Calculated properties

* MnFe$_{3}$Ga (P2$_{1}$/m, no. 11): r2SCAN meta-GGA electrons per atom (filled shells, Ga 4p) 2.8, band centre from the Fermi level (filled shells, Ga 4p) -3.73 eV
* CaVGe$_{3}$ (P6$_{3}$/mmc, no. 194): r2SCAN meta-GGA electrons per atom (filled shells, V 3d) 4.0, band centre from the Fermi level (filled shells, V 3d) -1.89 eV, electrons per atom (filled shells, Ge 4s) 1.5, band centre from the Fermi level (filled shells, Ge 4s) -8.75 eV, electrons per atom (filled shells, Ge 4p) 3.1, band centre from the Fermi level (filled shells, Ge 4p) -3.07 eV